amorphous InGaZnO4, H atom (neighbours Zn at 1.71 Å (which has 4 O), In at 2.21 Å (5 O); nearest O at 2.57 and 2.63 Å) with the most spin in its sphere at interstitial H (charge 0; as H on metal; nearest metals Zn at 1.7 Å, In at 2.2 Å, Ga at 2.7 Å, Ga at 3.1 Å and Ga at 3.2 Å)
functional: LAK on r²SCAN geometries
remark: a learned potential made the glass; the structure isn't a minimum in HSE06; this form is never the stable one in HSE06
Fermi contact term of the ¹H hyperfine interaction: 674 MHz
smallest-magnitude principal value of the ¹H hyperfine tensor: 671 MHz
¹H HFCC (intermediate-magnitude principal component): 672 MHz
largest-magnitude principal value of the ¹H hyperfine tensor: 678 MHz